According to DFT-HSE06, wolframite-type MnMoO4 (P2/c) (-2.25% biaxial strain in the (001) plane, other dimensions held) has a theoretical band gap of 1.26 eV.